Calculated properties

Within HSE06-D3(BJ)//r2SCAN+rVV10, the reaction H2S(g) → SH* + H* (dissociative adsorption; SH goes to the Ge adatom and H to the Ge rest atom) at an adatom and the nearest rest atom (bare Ge and bare Ge) on clean (111) surface of germanium in its 2×2 adatom reconstruction (1.66 nm² cell) (remark: r2SCAN+rVV10 missed its lab check on barriers) is found to have an activation barrier (from the adsorbed state) of 0.27 eV, a transition-state energy (relative to the separated reactants) of -0.12 eV, a reverse barrier of 1.12 eV and an overall barrier (largest rise from any state to a later one) of 0.27 eV. The reaction O-B(OEt)2* + H2O → O-B(OH)(OEt)* + EtOH (co-reactant's ligand exchange; following O-H* + B(OEt)3 → O-B(OEt)2* + EtOH; the grafted B is bonded to one O of the surface) on (101) surface of α-cristobalite SiO2 with 4.9 Q³ silanols per nm² (1.63 nm² cell) was studied in RPBE//r2SCAN+rVV10 (remark: r2SCAN+rVV10 missed its lab check on barriers), where its activation barrier (from the adsorbed state) equals 0.95 eV, its transition-state energy (relative to the separated reactants) equals 0.55 eV, its reverse barrier (from the adsorbed products) equals 0.88 eV and its overall barrier (largest rise from any state to a later one, desorption included) equals 0.95 eV. The etch step (*NH)(*O)Si(OH)2 + H2O(g) → (*O)Si(OH)3 + *NH2 (H2O breaking the Si-N back bond; once the site has reacted with 1 H2O) on amorphous Si2N2O with 1.7 NH2, 3.4 OH and 3.4 NH per nm² (at the Si that starts bonded to O at 1.62, O at 1.63, O at 1.66 and N at 1.71 Å, whose 1.71 Å bond breaks, 1.18 nm² cell) was studied in r2SCAN+rVV10 (remark: this method missed its lab check on barriers; its edge-sharing tetrahedra may be unusually reactive; one patch of a glass that a learned potential made; one site of one small amorphous model; the surface is metastable, as it has a lower form), where its activation barrier (from the adsorbed state) equals 2.10 eV, its transition-state energy (relative to the separated reactants) equals 1.34 eV and its reverse barrier equals 0.53 eV. Within HSE06-D3(BJ)//r2SCAN+rVV10, the reaction N-H* + YCp3 → N-Y(C5H5)2* + CpH (first ligand exchange) on (0001) face of β-Si3N4 bearing 6.0 NH2 and 6.0 NH per 100 Å² (1.50 nm² cell) (remark: r2SCAN+rVV10 missed its lab check on barriers) is found to have an activation barrier (from the adsorbed state) of 1.79 eV, a transition-state energy (relative to the separated reactants) of 0.64 eV, a reverse barrier (from the adsorbed products) of 0.78 eV and an overall barrier (largest rise from any state to a later one, desorption included) of 1.79 eV. The etch step (*Si)3SiBr + H2O(g) + H2O(g) → (*Si)3Si(OH) + HBr(g) + H2O(g) (H2O replacing Br, with a second H2O as the proton's relay) on Br-Si(111) surface with each top Si atom singly terminated (1.15 nm² cell) was studied in HSE06-D3(BJ)//r2SCAN+rVV10 with a ωB97M-V cluster correction (remark: r2SCAN+rVV10 missed its lab check on barriers), where its activation barrier (from the adsorbed state) equals 1.67 eV, its transition-state energy (relative to the separated reactants) equals 1.21 eV and its reverse barrier (from the adsorbed products) equals 1.67 eV. Within r2SCAN+rVV10, the etch step (*Ge)(*Si)(*SiH)Ge(OH) + H2O(g) → (*Ge)(*Si)Ge(OH)2 + *SiH2 (H2O breaking the Ge-Si dimer bond) on H-covered Si0.5Ge0.5(100) surface (2×1, 1 H on each dimer atom) (at the Ge that starts bonded to O at 1.81, Si at 2.40, Si at 2.48 and Ge at 2.45 Å, whose 2.48 Å bond breaks, 1.22 nm² cell) (remark: this method missed its lab check on barriers; one random arrangement of the alloy) is found to have an activation barrier (from the adsorbed state) of 1.41 eV, a transition-state energy (relative to the separated reactants) of 0.90 eV and a reverse barrier of 1.30 eV. The reaction AsH3(g) → AsH2* + H* (dissociative adsorption; AsH2 goes to the In atom and H to the P atom) at two top atoms that face each other across a trough (bare In and bare P) on clean InP(110) (1.47 nm² cell) was studied in r2SCAN+rVV10 (remark: this method missed its lab check on barriers), where its activation barrier (from the adsorbed state) equals 0.29 eV, its transition-state energy (relative to the separated reactants) equals -0.36 eV and its reverse barrier equals 0.40 eV. Within r2SCAN+rVV10, the reaction WF6 → WF5* + F* (dissociative adsorption) on bare Cu2O(111) (1.24 nm² cell) (remark: this method missed its lab check on barriers; other bonds change too) is found to have an activation barrier (from the adsorbed state) of 0.14 eV, a transition-state energy (relative to the separated reactants) of -1.36 eV, a reverse barrier of 0.11 eV and an overall barrier (largest rise from any state to a later one) of 0.14 eV. The reaction PH3(g) → PH2* + H* (dissociative adsorption; PH2 goes to the B atom and H to the Ge atom) at the two atoms of one dimer (bare Ge and bare B) on clean Ge(001)-2×1 (2.56 nm² cell) was studied in RPBE//r2SCAN+rVV10 (remark: r2SCAN+rVV10 missed its lab check on barriers), where its activation barrier (from the adsorbed state) equals 0.85 eV, its transition-state energy (relative to the separated reactants) equals 0.07 eV and its reverse barrier equals 0.94 eV. Within rev-vdW-DF2//r2SCAN+rVV10, the reaction SiH3* → SiH2* + H* (decomposition of an adsorbed fragment; the group's H moves to a surface N atom that is two bonds from its site, and its Si atom bonds to a surface In atom that is three or more bonds from its site) at two bonded surface atoms (In-H and N-SiH3) on otherwise clean InN(10-10) surface (1.61 nm² cell) (remark: r2SCAN+rVV10 missed its lab check on barriers) is found to have an activation barrier of 1.10 eV. The reaction In (adatom) + Ge (top layer) → In (top layer) + Ge (adatom) (an adatom's exchange into the top layer) on bare germanium (001) wafer surface, 2×1 reconstructed (2.56 nm² cell) was studied in HSE06-D3(BJ)//r2SCAN+rVV10 (remark: not checked against measurements; its electronic state is in doubt; may be too high, as neighbouring dimers tilt alike at a saddle), where its activation barrier equals 1.42 eV and its reverse barrier equals 0.98 eV. Within rev-vdW-DF2//r2SCAN+rVV10, the etch step (*Br)2(*O)2(*OH)Zn → the surface without it + ZnBr2(g) (ZnBr2 leaving; once the site has reacted with 2 HBr) on bare wz-ZnO(10-10) (1.34 nm² cell) (remark: not checked against measurements; it's only for a move to another site; the saddle may be that of another motion) is found to have an activation barrier of 1.40 eV, a reverse barrier (from the adsorbed products) of 1.27 eV and an overall barrier (largest rise from any state to a later one, desorption included) of 2.58 eV. Within ωB97M-V//r2SCAN+rVV10, the ligand transfer F* + Al(CH3)3 → CH3* + AlF(CH3)2, which hands CH3 to a top Hf atom (originally bonded to 5 F and 3 O; already with 2 CH3 in place of as many F) on fluorinated m-HfO2(-111) with 18.3 F/nm² (1.31 nm² cell) (remark: r2SCAN+rVV10 missed its lab check on barriers; a higher saddle may lie on the way; a surface atom is also pulled from its site; the barrier may be largely the molecule's release from another site; the saddle covers only part of the step; the starting surface has a lower form; the surface is metastable, as it has a lower form) is found to have an activation barrier (from the adsorbed state) of 0.80 eV, a transition-state energy (relative to the separated reactants) of -0.05 eV, a reverse barrier (from the adsorbed products) of 1.18 eV and an overall barrier (largest rise from any state to a later one, desorption included) of 2.23 eV. The etch step *Ga + *PH2 + HBr(g) → *Ga-Br + PH3(g) (HBr turning PH2 into PH3; once the site has reacted with 2 HBr) on clean (110) surface of GaP (1.25 nm² cell) was studied in HSE06-D3(BJ)//r2SCAN+rVV10 (remark: not checked against measurements; a higher saddle may lie on the way; the saddle covers only a later part of the step), where its activation barrier (from the adsorbed state) equals 0.83 eV and its transition-state energy (relative to the separated reactants) equals 0.23 eV. The reaction Ti-O + NH3 → Ti-NH2 + H-O of one molecule with one Ti-O bond in SrTiO3 (amorphous) (at one 1.92 Å bond picked as typical, with the attacked Ti bonded to 5 O, and the leaving O to 3 Ti and 2 Sr at angles of 84°, 92°, 102° and 114° to the bond) was studied in rev-vdW-DF2 on r2SCAN+rVV10 geometries (remark: barely checked against measurements; a learned potential made the glass; other bonds change too; probably about 0.2 eV too low, to judge by coupled cluster on molecules; the search is unsure in glasses with a metal; includes the molecule's move from another atom, where it may react more easily; the attacked bond doesn't fully break), where its activation barrier (from the molecule's lowest state beside the bond) equals 1.13 eV. The etch step *TiCl2 + *O + HF(g) + H2O(g) → *TiCl2-F + *O-H + H2O(g), where F is shared with Ti (HF splitting its H-F bond over TiCl2 and O, with H2O as the proton's relay) on chlorinated rutile TiO2(110) surface with 2.6 terminal and 2.6 bridging Cl atoms per nm² (at a site where one Ti atom starts bonded to O at 1.83, O at 1.84, O at 1.96, O at 2.01, Cl at 2.47, Cl at 2.50 Å, 1.15 nm² cell) was studied in rev-vdW-DF2//r2SCAN+rVV10 (remark: not checked against measurements; a barrierless path may exist; a higher saddle may lie on the way; includes the strain of a crowded layer; sensitive to the slab's thickness; the barrier may be largely the molecule's release from another site; the saddle covers only a later part of the step), where its activation barrier (from the adsorbed state) equals 0.89 eV and its transition-state energy (relative to the separated reactants) equals -1.04 eV.